At the ωB97M-V//r2SCAN+rVV10 level, the reaction OH* + aniline → NHPh* + H2O on (101)-oriented α-cristobalite SiO2 with single ≡Si–OH groups at a surface concentration of 4.9 nm⁻² (surface cell area 1.63 nm²) (remark: r2SCAN+rVV10 missed its lab check on barriers) shows an activation barrier from the adsorbed state of 1.80 eV and a transition-state energy relative to the separated reactants of 0.95 eV.
At the rev-vdW-DF2//r2SCAN+rVV10 level, the reaction WF6 → WF5* + F* (dissociative adsorption) on adsorbate-free Ru(0001) (1.01 nm² supercell) (remark: r2SCAN+rVV10 missed its lab check on barriers; a higher saddle may lie on the way; the saddle covers only a later part of the step) shows an activation energy from the adsorbed state of 0.08 eV, a transition-state energy relative to the separated reactants of -0.54 eV and a reverse barrier height E_b,rev of 0.23 eV.